{"compound": "trirutile-type MgO6Ta2", "system": "temperature: 300", "method": "r2SCAN", "isotopically pure average lattice thermal conductivity at 300 K (r2SCAN, BTE) [W/(m K)]": 6.06, "r2SCAN BTE 4ph share of heat-carrying phonon scattering at T = 300 K [%]": 15, "Λ_50 at 300 K (phonon BTE, r2SCAN) [nm]": 20.3}
{"compound": "Ruddlesden-Popper Sr2TiO4", "space_group": "I4/mmm", "method": "r2SCAN", "isotopically pure average lattice thermal conductivity at 300 K (r2SCAN, BTE) [W/(m K)]": 6.05, "r2SCAN BTE 4ph share of heat-carrying phonon scattering at T = 300 K [%]": 12}